DFT results

| Formula | Symmetry | Theory | Remark | net magnetic moment μ [μB per atom] |
|---|---|---|---|---|
| NaLiZnO<sub>2</sub> | No. 156 | r2SCAN | - | 0.00 |
| Ag<sub>2</sub>ZrF<sub>8</sub> | No. 12 | r2SCAN | - | 0.00 |
| LiCuAl<sub>2</sub>Se<sub>4</sub> | No. 7 | r2SCAN | - | 0.00 |
| Li<sub>4</sub>NF | No. 125 | HSE06 | - | 0.00 |
| TlBi2O4I | P4/mmm | vdW-DF-cx | - | 0.00 |
| NaLaTe2 | P-3m1 | r2SCAN | - | 0.00 |
| Ba4PbBi2 | I-42d | r2SCAN | - | 0.00 |
| OsO<sub>3</sub> | No. 227 | r2SCAN | - | 0.00 |
| Ta<sub>3</sub>MoSiP<sub>3</sub> | No. 25 | r²SCAN+rVV10 | - | 0.00 |
| TaCo<sub>2</sub>B | No. 14 | r2SCAN | - | 0.00 |
| BaSiH<sub>2</sub> | No. 62 | r²SCAN+rVV10 | - | 0.00 |
| K4Mn3F12 | Cmmm | r²SCAN+U | - | 0.00 |
| NiBi<sub>3</sub> | No. 62 | r2SCAN | - | 0.00 |
| W<sub>4</sub>ReSi<sub>2</sub>B | No. 140 | r2SCAN | - | 0.00 |
| ZrTi<sub>2</sub>N<sub>3</sub>I<sub>3</sub> | No. 25 | PBE | - | 0.00 |
| SmZn3N3 | R3m | r2SCAN | 4f moments left out | 0.00 |
| CsGaTe<sub>2</sub> | No. 71 | r2SCAN | - | 0.00 |
| PbSO<sub>4</sub> | No. 31 | r²SCAN+rVV10 | - | 0.00 |
| NaLuSi<sub>2</sub>O<sub>6</sub> | No. 15 | PBE | - | 0.00 |
| CdHfBr<sub>6</sub> | No. 148 | HSE06+D3 | - | 0.00 |
| Ta5OsB4 | P4/m | PBE | - | 0.00 |
| Ca2C3 | Fdd2 | r2SCAN | - | 0.00 |
| PdPtZn | No. 62 | PBE | - | 0.00 |
| schreibersite (Fe<sub>2</sub>NiP) | - | PBE | - | 0.94 |
| Cs2NaTmF6 | Fm-3m | PBE | 4f moments left out | 0.00 |
| Ag<sub>3</sub>I<sub>5</sub> | No. 166 | r²SCAN+rVV10 | - | 0.00 |
| NaIn2 | Fd-3m | r2SCAN | - | 0.00 |
| Bi<sub>4</sub>O<sub>7</sub> | No. 4 | r2SCAN | - | 0.00 |
| Ac<sub>4</sub>Pd<sub>5</sub>Bi | No. 166 | PBE | - | 0.00 |
| CsRuO₃ | No. 57 | r2SCAN | - | 0.20 |
| Li2MnFeO4 | I-4m2 | r2SCAN | - | 0.00 |
| EuIn2 | P63/mmc | PBE | - | 2.34 |